crystal	method	result
film of Cu<sub>2</sub>HgSiS<sub>4</sub>(110) on AlGaN<sub>2</sub>(110) [wurtzite (10-10)], fit 2	r²SCAN+rVV10 with HSE06 band edges	barrier height for holes going from Cu<sub>2</sub>HgSiS<sub>4</sub> to AlGaN<sub>2</sub> 1.71 eV; barrier height for electrons going from AlGaN<sub>2</sub> to Cu<sub>2</sub>HgSiS<sub>4</sub> -1.04 eV
Fm-3m BaTe(100) on Pnma SrY2O4(001)	r²SCAN+rVV10 with HSE06 band edges	barrier height for holes going from BaTe to SrY<sub>2</sub>O<sub>4</sub> 1.93 eV; barrier height for electrons going from SrY<sub>2</sub>O<sub>4</sub> to BaTe -1.32 eV